Calculated properties

| compound | case | theory | remark | result |
|---|---|---|---|---|
| the reaction Ru(CH3CH(CH2)CH3)Cl3* → Ru(CH3C(CH2)CH3)Cl3* + H* on Al/Ru-terminated RuAl(110) | - | rev-vdW-DF2 | close to its periodic image, so may depend on the cell's size | length of the breaking C-H bond in the transition state 1.60 Å; magnitude of the imaginary frequency at the transition state in the rigid-slab approximation 568 cm⁻¹; net QTAIM charge on the adsorbate in the transition state -1.56 e; change in forward activation energy on including zero-point energy -0.12 eV |
| amorphous Ga-Zn oxide (Ga:Zn = 5:1) | O atom (neighbours Ga at 1.81 Å (which has 4 O), Ga at 1.83 Å (5 O), Zn at 2.12 Å (5 O); 2.91 Å from the defect) at an O vacancy holding one H (charge +1; as H on metal; the missing O was bonded to 3 Ga; nearest metals Ga at 1.7 Å, Ga at 2.7 Å, Ga at 2.8 Å, Ga at 3.1 Å and Ga at 3.4 Å) | LAK on r2SCAN geometries | such values missed their lab check; a learned potential made the glass | C_Q(¹⁷O) -4.86 MHz; electric field gradient asymmetry parameter 0.82 |